r²SCAN with semicore states gives a Ga atom (bonded to 4 O at 1.81 to 1.86 Å) in low-density non-crystalline InGaZnO4 (mass density 4.75 g/cm³) (defect-free quenched configuration #3) (remark: such values missed their lab check; a learned potential made the glass) a NQCC C_Q for Ga-71 of 12.4 MHz.

HSE06 on r²SCAN geometries predicts that a Ga atom (bonded to 5 O; 3.77 Å from the defect) at interstitial H (charge +1; as a hydroxyl; nearest metals Ga at 2.7 Å, In at 2.8 Å, In at 2.8 Å, In at 2.8 Å and Zn at 2.9 Å) in amorphous oxide with a metal composition of In:Ga:Zn = 3:1:2 (remark: such values missed their lab check; a learned potential made the glass; includes a lasting rearrangement of the glass; the sign means little, as η is near 1) has a NQCC C_Q for Ga-71 of 17.2 MHz.

HSE06 on r²SCAN geometries predicts that a Ga atom (bonded to 4 O; 3.38 Å from the defect) at interstitial H (charge +1; as a hydroxyl; nearest metals Ga at 2.3 Å, Zn at 2.4 Å, Ga at 3.3 Å, Zn at 3.3 Å and Zn at 3.4 Å) in amorphous oxide with a metal composition of In:Ga:Zn = 1:3:2 (remark: such values missed their lab check; a learned potential made the glass) has a NQCC C_Q for Ga-71 of 7.6 MHz.

r²SCAN with semicore states predicts that a Ga atom (bonded to 4 O at 1.79 to 1.83 Å) in a-Ga-Zn-O (cation ratio Ga:Zn = 5:1) (defect-free quenched configuration #2) (remark: such values missed their lab check; a learned potential made the glass; the sign means little, as η is near 1) has a NQCC C_Q for Ga-71 of 14.8 MHz.

HSE06 on r²SCAN geometries gives a Ga atom (bonded to 5 O; 2.50 Å from the defect) at interstitial H (charge +1; as a hydroxyl; nearest metals Ga at 2.5 Å, Ga at 2.6 Å, Ga at 2.6 Å, Ga at 3.2 Å and Ga at 3.3 Å) in Ga2O3 with an amorphous structure (remark: such values missed their lab check; a learned potential made the glass; the sign means little, as η is near 1) a NQCC C_Q for Ga-71 of -10.6 MHz.

DFT (r2SCAN) gives a Ga atom (bonded to 5 O; 3.67 Å from the defect) at an O vacancy holding two H (charge 0; as two H on metals; the missing O was bonded to 1 In and 2 Ga; nearest metals Ga at 2.1 Å, Ga at 2.4 Å, In at 2.5 Å, Ga at 2.9 Å and Ga at 3.3 Å) in amorphous oxide with a metal composition of In:Ga:Zn = 1:4:1 (remark: such values missed their lab check; a learned potential made the glass) a NQCC C_Q for Ga-71 of -12.7 MHz and an electric field gradient asymmetry parameter of 0.73.

DFT (r2SCAN) predicts that a Ga atom (bonded to 5 O; 3.71 Å from the defect) at an O vacancy holding two H (charge +2; as one H on metal and a hydroxyl; the missing O was bonded to 3 In; nearest metals In at 1.8 Å, In at 2.5 Å, In at 2.7 Å, Zn at 3.3 Å and In at 3.5 Å) in amorphous oxide with a metal composition of In:Ga:Zn = 3:1:1 (remark: such values missed their lab check; a learned potential made the glass) has a NQCC C_Q for Ga-71 of 12.5 MHz and an electric field gradient asymmetry parameter of 0.38.